Sr4SbS2 (space group Cmcm, #63) / HSE06 / calculated Eg^dir: 0.70 eV / calculated electronic band gap Eg with SOC included: 0.65 eV
C17H11N3 (space group P-1, #2) / HSE06 / calculated Eg^dir: 3.04 eV / calculated electronic band gap Eg with SOC included: 2.99 eV
Ca3P2F (space group C2/c, #15) / HSE06 / calculated Eg^dir: 2.17 eV / calculated electronic band gap Eg with SOC included: 1.95 eV
GaHgCl4 (space group P-1, #2) / HSE06 / calculated Eg^dir: 4.02 eV / calculated electronic band gap Eg with SOC included: 3.87 eV / calculated SOC-corrected minimum direct gap: 4.02 eV